Task: estimate the r2SCAN+rVV10 result for perovskite CaTiO3 with 4 Na for Ca and 4 Ta for Ti in 8 formula units (one quasi-random cell, stress-free) (remark: not checked against measurements; the perovskite cell's tilts and polarity may come from its cation order).
Answer: total energy minus the combined energy of 0.5 CaTiO3 and 0.5 NaTaO3, each in the perovskite structure 59.5 meV per formula unit

Task: estimate the PBEsol on HSE06 geometries result for the La(Al)–Cu(i) pair in corundum (alumina) (charge 0, spin 1/2, about C1 symmetry, nucleus: La with 9 O at 2.15 to 2.95 Å, part of the defect, 2.78 Å from the atom with the most spin) (remark: hardly checked against measurements for such a metal; this charge is never the stable one; the isotropic part lacks core polarization).
Answer: A_iso(¹³⁹La) 146 MHz and anisotropic ¹³⁹La hyperfine coupling constant b (A∥ = a + 2b) 17.3 MHz

Q: What does RPBE on PBEsol geometries give for interstitial S at the 1/2⟨110⟩ 60° dislocation in aluminum in Fm-3m (slip vector 1/2⟨110⟩ on (111), line sense along ⟨110⟩, one defect per 8.5 Å of dislocation length) (remark: the same calculation in r2SCAN missed its lab check)?
A: The defect–dislocation interaction energy, with attraction counted as positive is 1.82 eV.

Task: estimate the r2SCAN on r2SCAN+rVV10 geometries result for a surface Ge atom (bonded to 3 Ge, and to O of the adsorbate; 0.6 Å below the adsorbate-free surface's top heavy atom; one of 2 alike) beside intact adsorbed O2 on p(2×2) asymmetric-dimer reconstruction of clean Ge(100) (θ = 0.78 nm⁻²) (remark: at best metastable, as a reacted form is lower).
Answer: atoms-in-molecules (AIM) charge on Ge in the ground state 0.50 e, final-state Bader charge of Ge, including the core-hole charge 0.28 e and spread of initial-state Ge 3d5/2 binding-energy shifts over like sites (maximum minus minimum) 0.18 eV

Q: What does RPBE on r2SCAN geometries give for Be diffusion by exchange with a vacancy in ruthenium aluminide in Pm-3m (at an Al lattice site with a paired Al vacancy, rich limits bounded by the pure elements or by spontaneously forming vacancies, no competing compounds included) (remark: the same calculation in r2SCAN missed its lab check; an upper bound; the vacancy wasn't relaxed in its final electronic state; diffusion in real samples may be far faster)?
A: The Q with thermal equilibrium vacancies (Ru-rich limit) is 5.02 eV and the Q with thermal equilibrium vacancies (Al-rich limit) is 6.29 eV.

Task: estimate the RPBE//r2SCAN+rVV10 result for the reaction 1/2 Br2(g) → Br(surface) on Br/W(110) with 7.1 Br atoms nm⁻² adsorbed on the originally clean surface (0.85 nm² surface cell) (remark: r2SCAN+rVV10 missed its lab check).
Answer: mean reaction energy between zero coverage and this coverage -1.89 eV and coverage-averaged reaction energy, 4.7 nm⁻² → this coverage -1.44 eV

Q: What does HSE06 band edges on the r2SCAN+rVV10 line-up give for a (001)-oriented ferroelectric PbZr0.5Ti0.5O3 film (P4mm) sandwiched between short-circuited VN(001) electrodes (17 cation planes thick, ending in PbO, ordered alloy, rock-salt VN strained to fit the film, abrupt single-domain model) (remark: this method missed its lab check; carriers spilled into the film in r2SCAN+rVV10, so barriers and fields reflect a pinned band edge, not the interface)?
A: The electron injection barrier at the electrode from which the polarization points away is 0.12 eV, the electron Schottky barrier height with polarization pointing toward the interface is 0.88 eV, the hole barrier Φh at the interface with negative bound polarization charge is 3.41 eV and the hole Schottky barrier height with polarization pointing toward the interface is 2.65 eV.

Q: What does DFT (LDA) give for polar o-Hf0.5Zr0.5O2 with 12.5% of the cations replaced by Sc and 3.12% of the O sites left vacant as compensation (in-plane cell vectors of the polar phase's (001) plane scaled by 0% biaxial strain, own orientation of lowest energy, one special quasi-random Hf14Zr14Sc4O62 cell) (remark: not checked against measurements)?
A: The pseudocubic short-axis length is 5.006 angstrom, the intermediate edge length of the pseudocubic cell is 5.033 angstrom and the longest pseudocubic lattice parameter is 5.142 angstrom.

Q: What does r2SCAN+rVV10 give for one H2O molecule in Y2Si2O7 glass (solute at rest in its lowest-energy site in one amorphous cell, centred 2.19 Å from the nearest atom of the solute-free host, minimum solute–host separation r(H–O) = 1.23 Å) (remark: a learned potential made the glass; for the intact gas, which may also react with the glass)?
A: The harmonic vibrational frequency of the guest's 7th highest mode with the glass atoms frozen is 540 1/cm, the harmonic vibrational frequency of the guest's 8th highest mode with the glass atoms frozen is 320 1/cm and the harmonic vibrational frequency of the guest's 9th highest mode with the glass atoms frozen is 260 1/cm.

Task: estimate the DFT-HSE06 result for the Ag(i) defect in tausonite (strontium titanate) (using elemental reference phases for the atomic chemical potentials) (remark: a lower state may be missing; not checked against measurements).
Answer: midgap formation energy 4.87 eV, most stable charge state with the Fermi level at midgap 1 e, energy of formation for net charge +3 with the electron chemical potential at the VBM 0.30 eV, energy of formation for net charge +2 with the electron chemical potential at the VBM 1.57 eV and energy of formation for net charge +1 with the electron chemical potential at the VBM 3.20 eV

Task: estimate the ωB97M-V/SMD//B3LYP-D4 result for the aqueous cleavage of the Si-O bond of Si(CH3)(OH)2-OSiH3 (a cluster model of a low-k organosilicate) by water (helped by F⁻) (3 extra explicit H2O, [etchant] = 1 M, associative pathway) (remark: this method missed its lab check).
Answer: ΔG‡ component at 25 °C from the electronic energy in vacuum -50.1 kJ/mol, solvation part of ΔG_act (continuum model, T = 25 °C) 65.0 kJ/mol, ΔZPVE term in ΔG‡ (25 °C) 9.0 kJ/mol, thermal enthalpy term in the activation free energy at 25 °C -6.3 kJ/mol and activation entropy term −TΔS‡ at 25 °C 68.3 kJ/mol

Q: What does RPBE on r2SCAN geometries give for Pd diffusion by exchange with a vacancy in zirconium carbide in Fm-3m (C-site substitutional–vacancy pair, vacancy also on the C site) (remark: the same calculation in r2SCAN missed its lab check)?
A: The Q at fixed vacancy concentration is 2.76 eV.

Q: What does ωB97M-V/SMD//B3LYP-D4 give for the aqueous cleavage of the Si-N bond of Si(OSiH3)2(NH2)-NHSiH3 (a cluster model of silicon oxynitride) by HO2⁻ (keeping its O-O bond) (3 further explicit waters, etchant at 1 mol/L, associative path) (remark: this method missed its lab check; probably overstates the barrier, as another protonated group would leave first; ωB97M-V's Si-N barriers are far below those from measured etch rates)?
A: The ΔG‡ component at 25 °C from the electronic energy in vacuum is 31.0 kJ/mol, the solvation part of ΔG_act (continuum model, T = 25 °C) is 14.5 kJ/mol, the ΔZPVE term in ΔG‡ (25 °C) is -7.1 kJ/mol, the thermal enthalpy term in the activation free energy at 25 °C is -0.9 kJ/mol and the activation entropy term −TΔS‡ at 25 °C is 1.9 kJ/mol.

Task: estimate the DFT-r2SCAN result for AlAs (F-43m) with Cd on 6.25% of the Al sites (1.4×10²¹ cm⁻³) (periodic array of neutral dopants, at the undoped r2SCAN lattice, no spin-orbit coupling) (remark: not checked against measurements).
Answer: energy shift upon doping of the lowest component of the split valence band maximum -0.538 eV, spectral weight of the lowest sublevel of the split valence band edge 14 %, energy of the second-lowest VBM-derived level in the doped crystal relative to the undoped VBM 0.201 eV and spectral weight of the second-lowest sublevel of the split valence band edge 82 %

Task: estimate the LAK with a full core hole on r2SCAN geometries result for an O atom (neighbours Ga at 1.88 Å (which has 4 O), Ga at 1.92 Å (4 O), Ga at 1.98 Å (4 O); 1.92 Å from the defect) at an O vacancy (charge +2; the missing O was bonded to 2 Ga and 2 Zn; nearest metals Ga at 1.8 Å, Ga at 2.4 Å, Zn at 2.5 Å, Zn at 2.8 Å and Zn at 2.8 Å) in amorphous Ga-Zn oxide (Ga:Zn = 1:1) (1 eV broadening, energy scale calibrated to ZnO's measured peak) (remark: such values missed their lab check; a learned potential made the glass; includes a lasting rearrangement of the glass).
Answer: E_onset (O K-edge, σ = 0.25 Mb) 532.49 eV, center of mass of the O K-edge XAS spectrum between 528 and 548 eV 538.41 eV, position of the 1st of 3 absorption peaks at the O K edge 533.6 eV, energy position of oxygen K-edge XANES peak 2 of 3 535.2 eV and O K-edge XAS peak energy E_peak (3rd of 3) 541.1 eV

Task: estimate the RPBE//r2SCAN+rVV10 result for the etch step (*Si)2(*SiH)Si• + SF4(g) → (*Si)2(*SiH)SiF + SF3(g) (the dangling bond taking F from SF4) on H-terminated Si(100)-(2×1) (one H per dimer atom) (1.18 nm² surface cell) (remark: not checked against measurements).
Answer: adsorption energy ΔE_ads of the unreacted species (more negative = more strongly bound) 0.01 eV and energy change on forming the adsorbed products from the separated reactants -1.08 eV

Q: What does DFT-r2SCAN give for an O atom (bonded to 2 In and 2 Zn; 2.70 Å from the defect) at an O vacancy with one H 2.7 Å away (charge -1; as H on metal; the missing O was bonded to 1 In, 1 Ga and 1 Zn; the metals nearest to the vacant site are Ga at 1.6 Å, Zn at 1.7 Å, In at 2.3 Å, Zn at 3.2 Å and Zn at 3.7 Å) in amorphous mixed oxide of indium, gallium and zinc in the atomic proportions 5:1:6 (remark: such values missed their lab check; a learned potential made the glass; it may ionize in a larger cell; metals trap two of the electrons, and in HSE06 such forms are almost never as stable as charge +1; the sign means little, as η is near 1)?
A: The electric quadrupole coupling constant C_Q of the O-17 nucleus is 3.11 MHz and the asymmetry parameter of the nuclear quadrupole interaction is 0.93.

Q: What does B3LYP-D4/C-PCM give for the intermediate in the aqueous cleavage of the Si-N bond of Si(NHSiH3)2(NH2)-NH2 (a cluster model of silicon nitride) by HF with HCl (3 further explicit waters, etchant at 1 mol/L, its parts already together, associative path; at this point: adduct)?
A: The Si–N_LG distance (LG: leaving group) is 1.965 angstrom, the new Si–F bond length is 1.721 angstrom and the angle between the newly bound group and the leaving group at the reaction center is 176 °.

Task: estimate the RPBE result for a Si dangling bond (backed by three Si, a centre of the Pb family) near the interface of N-containing SiO2 on Si(001) (1.0 Å into the Si from interface 1, total charge 0, reaction: Si• + H2 → Si-H + H) (remark: one path at one site in one model; the same calculation in HSE06 missed its lab check).
Answer: reaction energy for infinitely separated reactants and products 1.55 eV

Q: What does DFT-r2SCAN give for a Ga atom (bonded to 4 O; 3.84 Å from the defect) at an O vacancy holding one H (charge -1; as H on metal; the missing O was bonded to 3 Ga; nearest metals Ga at 1.7 Å, Ga at 1.9 Å, Ga at 2.1 Å, Ga at 3.1 Å and Ga at 3.3 Å) in amorphous Ga2O3 (remark: such values missed their lab check; a learned potential made the glass; metals trap two of the electrons; includes a lasting rearrangement of the glass)?
A: The ⁷¹Ga QCC (C_Q) is 22.8 MHz and the asymmetry parameter of the nuclear quadrupole interaction is 0.18.

Q: What does DFT-r2SCAN give for an O vacancy near the interface of Al2O3 on In0.5Ga0.5As(110) (4.2 Å into the amorphous Al2O3 from interface 2, the lower (110) face of In0.5Ga0.5As against Al2O3, at a site bonded to 3 Al, Fermi level at the VBM of In0.5Ga0.5As, against O2 molecules) (remark: one site in one model; includes a wider rearrangement of the stack; a lower structure may be missing; not checked against measurements)?
A: The formation energy for a defect charge of +2 is 5.81 eV.

Q: What does DFT-HSE06 give for the Rh(Ga) defect in zincblende gallium arsenide (net spin moment: 2 μB for charge 0, 3 μB for charge -1) (remark: the spin is unsure; such energies were too low in their lab check)?
A: The vertical transition energy for radiative electron capture, initial charge state 0 is 0.54 eV, the E_abs for electron photoemission to the conduction band from q = -1 (vertical) is 0.84 eV, the Eem for hole capture at q = -1 (vertical, if radiative) is 0.51 eV and the vertical photoionisation energy for hole release from charge state 0 is 0.81 eV.

Q: What does DFT-r2SCAN give for CdTe (F-43m) with Cu on 6.25% of the Cd sites (9.0×10²⁰ cm⁻³) (periodic array of neutral dopants, at the undoped r2SCAN+rVV10 lattice, no spin-orbit coupling) (remark: not checked against measurements)?
A: The energy shift upon doping of the lowest component of the split valence band maximum is -0.510 eV, the spectral weight of the lowest sublevel of the split valence band edge is 10 %, the energy of the second-lowest VBM-derived level in the doped crystal relative to the undoped VBM is 0.182 eV and the spectral weight of the second-lowest sublevel of the split valence band edge is 86 %.

Q: What does r2SCAN on HSE06 geometries give for the Y(Zr) defect in zirconium silicate in I4_1/amd (charge 0, spin 1/2, about C1 symmetry, nucleus: Si with 4 O at 1.61 to 1.66 Å, 2.93 Å from the atom with the most spin) (remark: the defect's images may have set the spin's place)?
A: The integrated spin magnetization in the atom's Voronoi volume is -0.004 electrons.

Q: What does rev-vdW-DF2//r2SCAN+rVV10 give for the reaction NH3(g) → N(surface) + 3/2 H2(g) on initially bare Ag(111), after adsorbing 4.6 N per nm² (0.86 nm² cell) (remark: r2SCAN+rVV10 missed its lab check; a rebuilt layer, which a real surface needn't reach)?
A: The mean reaction energy between zero coverage and this coverage is 3.50 eV.

Task: estimate the DFT-HSE06 result for the Sc(Mg)–Ti(Mg) pair in rocksalt magnesium oxide (charge +1, spin 1, about C2v symmetry, nucleus: O with 5 Mg at 2.08 to 2.12 Å and 1 Ti at 2.16 Å, 2.16 Å from the atom with the most spin, mean of 2 alike).
Answer: smallest-magnitude principal value of the ¹⁷O hyperfine tensor 1.05 MHz, intermediate-magnitude principal value of the ¹⁷O hyperfine tensor -1.30 MHz, principal component of A(¹⁷O) with the largest absolute value 3.18 MHz and core-polarisation term of the isotropic ¹⁷O HFCC 0.96 MHz

Q: What does DFT-r2SCAN give for Zn2SnO4 (P4122) with Ge replacing 25% of the Sn atoms, i.e. 3.1×10²¹ Ge atoms per cm³ (periodic dopants in the neutral charge state, lattice vectors of the r2SCAN-relaxed undoped host, spin-orbit effects omitted) (remark: not checked against measurements)?
A: The change in VBM energy due to doping, with the host atom cores as reference is 0.031 eV, the unfolded weight at the valence band edge Ev is 98 %, the Ge contribution to the valence band maximum is 0.1 %, the ΔEC on doping (host-core aligned) is -0.023 eV, the retained spectral weight at the conduction band minimum (CBM) is 99 % and the Ge contribution to the conduction band minimum is 6.3 %.

Q: What does RPBE//rev-vdW-DF2 give for WOCl3_ad on the Si-terminated (112) facet of tetragonal WSi2 in the presence of 14.5 preadsorbed silicon atoms per nm² (surface cell area 1.24 nm²) (remark: the same calculation in rev-vdW-DF2 missed its lab check on clean surfaces; the surface itself rearranges; the layer rearranges into a lower form than its reference; an adsorbed state may be short-lived; the search may have missed a lower arrangement of the layer)?
A: The coverage-induced change in adsorption energy from the clean surface (positive if weaker) is 0.21 eV.

Task: estimate the DFT-r2SCAN result for an O atom (bonded to 4 In; 2.67 Å from the defect) at an O vacancy with one H 2.5 Å away (charge -1; as H on metal; the missing O was bonded to 4 In; the metals nearest to the vacant site are In at 1.6 Å, In at 1.9 Å, In at 2.4 Å, In at 2.6 Å and Zn at 3.6 Å) in amorphous indium zinc oxide with an atomic In:Zn ratio of 2:1 (remark: not checked against measurements; a learned potential made the glass; it may ionize in a larger cell; metals trap two of the electrons, and in HSE06 such forms are almost never as stable as charge +1; without the cell's charged background, about 0.2 eV higher per unit of positive charge; with the core hole its sign may differ).
Answer: O 1s XPS binding energy shift (initial-state approximation) referenced to the mean of all O sites in the defect-free film -0.24 eV and O 1s binding energy shift without final-state effects, relative to the same atom in the absence of the defect 0.15 eV

Q: What does HSE06 on r2SCAN+rVV10 geometries give for polar orthorhombic (Pca21) Hf0.5Zr0.5O2 with Sr on 3.12% of the cation sites and compensating vacancies on 1.56% of the O sites (clamped to the polar phase's (111) plane at -3% biaxial strain, in its own lowest orientation, one quasi-random Zr16Hf15SrO63 cell) (remark: not checked against measurements)?
A: The E_HOMO − E_HOMO(polar Pca2_1 film), anion-aligned is 0.00 eV and the E_CBM − E_CBM(polar Pca21 film), aligned at the anions is -0.03 eV.

Q: What does optB88-vdW//rev-vdW-DF2 give for SiCl4 adsorbed on Si-terminated tetragonal MoSi2(112) precovered with 2.4 (CH3)3CN per nm² (1.65 nm² cell) (remark: the same calculation in rev-vdW-DF2 missed its lab check on clean surfaces)?
A: The adsorption energy E_ads (negative = bound) is -0.57 eV.

Q: What does r2SCAN on rescaled PBEsol geometries give for a free-standing 1.13 nm thick (111) film of platinum in Fm-3m (5 atomic layers thick, top surface covered by an ordered nitrogen overlayer at 7.5 atoms nm⁻², T = 300 K, current ∥ [10-1]) (remark: not checked against measurements)?
A: The width-normalised ballistic conductance for a chemical potential shift of -0.2 eV is 18.7 G₀/nm, the width-normalised ballistic conductance for a chemical potential shift of -0.1 eV is 19.4 G₀/nm, the width-normalised ballistic conductance for a chemical potential shift of +0.1 eV is 15.7 G₀/nm and the width-normalised ballistic conductance for a chemical potential shift of +0.2 eV is 13.4 G₀/nm.